Calculated properties

1. rock-salt ZnO, (001) facet, 6.5 Å film: HSE06@PBE ionization potential 6.54 eV [observed: ZnO (P63mc): ionisation energy 7.92 eV]
2. hexagonal zirconium cobalt germanide (ZrCo<sub>6</sub>Ge<sub>6</sub>) (P6/mmm), (10-11) facet, 7.6 Å film: DFT-PBE density of states within about 0.2 eV of the Fermi level 0.805 states/eV per atom
3. monoclinic barium titanium oxide (BaTiO<sub>3</sub>) (Pm), substitutional La on the Ba site (La<sub>Ba</sub>), 1 in 6: DFT-PBEsol lattice constant a 3.970 Å, lattice constant b 3.969 Å, lattice constant c 3.971 Å, mean distance from the doped site to its 12 nearest neighbours 2.736 Å, change in volume per atom -2.607 %
4. trigonal hafnium zirconium titanium nitride (HfZrTiN<sub>3</sub>) (P3m1), neutral Zr-site vacancy (V<sub>Zr</sub>), 24-atom cell: DFT-PBE mean outward shift of the defect site's first shell of neighbours 0.057 Å, largest shift of a host atom 0.117 Å
5. trigonal InGa<sub>2</sub>SbBi<sub>2</sub> (P3m1), substitutional Si on the Ga site (Si<sub>Ga</sub>) (next to 4 Bi), 1 in 8: DFT-r2SCAN substitution energy 1.20 eV
6. willemite-II Si<sub>3</sub>N<sub>4</sub>, substitutional Bi on the Si site (Bi<sub>Si</sub>), 1 in 12: DFT-PBEsol (remark: doubtful) substitution energy 6.86 eV
7. MnZnSe2 (P-3m1): MACE-MPA-0 (machine-learned potential) bulk modulus 66 GPa [observed: Zn0.5Mn0.5Se (alloy): bulk modulus 55 GPa (ultrasonic)]
8. orthorhombic MgCoGeO<sub>4</sub> (Imma), substitutional Na on the Mg site (Na<sub>Mg</sub>), 1 in 4: DFT-PBEsol lattice constant a 5.893 Å, lattice constant b 5.880 Å, lattice constant c 8.351 Å, mean distance from the doped site to its 6 nearest neighbours 2.180 Å, change in volume per atom 0.569 %